{"formula": "P63mc AlN(11-20) on F-43m BeSe(100), fit 2", "xc": "r2SCAN+rVV10 with HSE06 band edges", "valence offset (film less substrate) [eV]": -0.842, "conduction offset (film less substrate) [eV]": 1.47}
{"formula": "NaCl (110)/Ga2Se3 (010) heterojunction", "xc": "r2SCAN+rVV10 with HSE06 band edges", "valence offset (film less substrate) [eV]": -2.69, "conduction offset (film less substrate) [eV]": 1.94}
{"formula": "P42/mnm CrO2(100) on Fm-3m VN(100)", "xc": "r2SCAN+rVV10", "shortest distance across [Å]": 1.81, "contact potential [eV]": 2.69}
{"formula": "In0.5Ga0.5As/In0.1875Al0.75Ga0.0625As0.6875Sb0.3125 on InP(001)", "xc": "HSE06 + spin-orbit coupling", "electron barrier from the first layer into the second [eV]": 0.946, "hole barrier from the first layer into the second [eV]": 0.0173, "theoretical first layer's gap [eV]": 0.652, "theoretical second layer's gap [eV]": 1.61}